Within DFT-LDA, hexagonal Ti6IrS2 (#189) is found to have a density of states within about 0.2 eV of the Fermi level of 0.651 states/eV per atom.

Within N12-SX, ilmenite-type ZnGeO3 is found to have a calculated band gap of 4.64 eV.

Within PET-MAD-S 1.6 (machine-learned potential), orthorhombic Hg2Pt2Ga (#71) (remark: without LO-TO splitting) is found to have a top optical phonon of 271 cm-1.

scheelite SrWO4 (-3% uniaxial strain along [110]) was studied in HSE, where its calculated smallest direct gap equals 6.047 eV, its energy relative to the unstrained cell equals 4.909 meV/atom and its uniaxial stress, positive in tension equals -3.359 GPa.

Within rVV10, monoclinic HfVPt2Se8 (#10) (spins ferromagnetic) is found to have a volume of 23.0 Å³/atom.

hexagonal FeI3 (#193) (on the lattice of RuI3) was studied in SCAN, where its net moment equals 1.24 μB/atom.

trigonal KNaCu2TeSe (#164) (+3.6% shear strain between [11-20] and [1-100]) was studied in HSE, where its calculated band gap equals 0.73 eV.

Within GGA-PBEsol, tetragonal Sc4RuCo (#123) (+1% biaxial strain in the (001) plane) is found to have a calculated band gap of 0.00 eV.

monoclinic LiP3O8 (#12) was studied in HSE (remark: doubtful: it relaxed to a cell whose proportions differ from the given one's by over 8%), where its calculated smallest direct gap equals 7.132 eV and its median energy of the optical transitions equals 15.58 eV.

monoclinic Li2CrBr4 (#12) was studied in r²SCAN, where its largest spin moment on one atom equals 3.784 μB.

orthorhombic Pb3Ni2O5 (#65) was studied in rev-vdW-DF2 (remark: doubtful), where its spin polarisation near the Fermi level equals -30.25 %.

Within GGA-PBEsol, fluorite-type NpH2 (remark: not the ground state) is found to have a volume of 11.3 Å³/atom.

Within r²SCAN, NbW2CN2 (Amm2) (-3% uniaxial strain along [100]) is found to have a lattice constant a of 2.761 Å, a lattice constant b of 2.938 Å, a lattice constant c of 15.27 Å, a density of 13.43 g/cm³, a mean distance to the nearest neighbour of 2.176 Å and a shortest distance from N to its first shell of neighbours of 2.175 Å.

Within SG4, tetragonal Sc2AuIn8 (#123) is found to have a density of states within about 0.4 eV of the Fermi level of 0.433 states/eV per atom.

trigonal BaBe2ZnB2O6F2 (#147) (at 4 GPa) was studied in GGA-PBEsol (remark: doubtful), where its hole mass (harmonic mean over directions) equals 2.156 m_e.

tetragonal CaReSb2 (#129) was studied in r²SCAN, where its density equals 8.032 g/cm³, its mean distance to the nearest neighbour equals 2.899 Å, its lattice constant a equals 4.228 Å, its lattice constant c equals 10.87 Å and its mean distance from the Re site to its 4 nearest neighbours equals 2.691 Å.